Calculations on (Ba, Nb) co-doped monoclinic ZrO<sub>2</sub> (P21/c) with 6.25% Ba and 12.5% Nb on the cation sites (zero pressure, one Zr<sub>26</sub>Nb<sub>4</sub>Ba<sub>2</sub>O<sub>64</sub> SQS) with r²SCAN+rVV10 yield an average Bader charge per Nb atom of 2.85 e, an average Bader charge per Zr atom of 2.68 e, an average Bader charge per Ba atom of 1.54 e and an average Bader charge per O atom of -1.31 e.